crystal  system  method  average nearest-neighbor distance ⟨d$_{NN}$⟩ [Å]  vertical distance between the top and bottom atoms [Å]  unit-cell parameter a [Å]  ⟨d⟩ from the Te site to its 3 NNs [Å]
InGaTe$_{2}$  isolated sheet  PBEsol  2.677  5.264  4.178  2.758